compound  system  functional  remark  ionic polarisation (point-charge model, formal valences) [μC/cm²]
perovskite SrTiO3 with 1 Ca for Sr in 8 formula units  stress-free, space group P-4m2, pseudocubic axes a ≤ b ≤ c  LDA  not checked against measurements; functionals disagree on whether it's polar; omits the quantum motion that keeps real SrTiO3 non-polar; includes local shifts around the defects  0.0
perovskite cell of 8 BaZrO₃ units with 6 of its barium atoms replaced by calcium  one quasi-random cell, stress-free, space group P42mc, pseudocubic axes a ≤ b ≤ c  LDA  not checked against measurements; the perovskite cell's tilts and polarity may come from its cation order; the cell is polar, so this may be a frozen ferroelectric's response; includes local shifts around the defects  17.3
perovskite-type SrTiO₃ in which scandium replaces 1 of the titanium atoms and fluorine replaces 1 of the oxygen atoms in 8 formula units  lowest arrangement found, stress-free, space group Cm, pseudocubic axes a ≤ b ≤ c  PBEsol  not checked against measurements; the cell is polar, so this may be a frozen ferroelectric's response; omits the quantum motion that keeps real SrTiO3 non-polar; includes local shifts around the defects  13.3
anatase TiO2 with 1 Y for Ti and 1 interstitial Li in 8 formula units  lowest arrangement found, stress-free, space group Cm, the ideal anatase cell's axes a ≤ b  LDA  not checked against measurements; functionals give different space groups; the cell is polar, so this may be a frozen ferroelectric's response; includes local shifts around the defects  12.7
perovskite-type SrTiO₃/BaTiO₃ superlattice with (111) interfaces  1 and 3 cation planes in turn, stress-free, space group R3m, pseudocubic axes a ≤ b ≤ c  LDA  not checked against measurements; the cell is polar, so this may be a frozen ferroelectric's response; omits the quantum motion that keeps real SrTiO3 non-polar  15.1
perovskite BaZrO3 with 2 Ca for Ba in 8 formula units  one quasi-random cell, stress-free, space group Pmm2, pseudocubic axes a ≤ b ≤ c  LDA  not checked against measurements; the perovskite cell's tilts and polarity may come from its cation order; the cell is polar, so this may be a frozen ferroelectric's response; includes local shifts around the defects  7.7
perovskite-phase BaTiO₃  (110) film at +2% biaxial strain, space group Cm, pseudocubic axes a ≤ b  r2SCAN+rVV10  not checked against measurements; the cell is polar, so this may be a frozen ferroelectric's response  29.1
anatase TiO2 with 1 In for Ti and 1 V for Ti in 8 formula units  lowest arrangement found, stress-free, space group Cmm2, the ideal anatase cell's axes a ≤ b  LDA  not checked against measurements; the cell is polar, so this may be a frozen ferroelectric's response; includes local shifts around the defects  9.1
perovskite-type SrTiO₃/SrSnO₃ superlattice with (001) interfaces  1 and 1 cation planes in turn, stress-free, space group P1, pseudocubic axes a ≤ b  PBEsol  not checked against measurements; functionals disagree on how polar it is; the cell is polar, so this may be a frozen ferroelectric's response; its symmetry isn't settled; omits the quantum motion that keeps real SrTiO3 non-polar  8.5
perovskite-type SrTiO₃/LaScO₃ superlattice with (110) interfaces  1 and 1 cation planes in turn, stress-free, space group P21, pseudocubic axes a ≤ b  PBEsol  not checked against measurements; the cell is polar, so this may be a frozen ferroelectric's response; omits the quantum motion that keeps real SrTiO3 non-polar  10.5
anatase TiO₂ co-doped with 1 In and 1 Ta on Ti sites per 8 formula units  lowest arrangement found, stress-free, space group P2, the ideal anatase cell's axes a ≤ b  PBEsol  not checked against measurements; functionals disagree on whether it's polar; the cell is polar, so this may be a frozen ferroelectric's response; its symmetry isn't settled; includes local shifts around the defects  1.2
TiO₂ (rutile)  (110) film at +0.5% biaxial strain, space group Imma, the ideal rutile cell's axes a ≤ b  r2SCAN+rVV10  not checked against measurements; its symmetry isn't settled; undoped rutile TiO2 comes out much too soft  0.0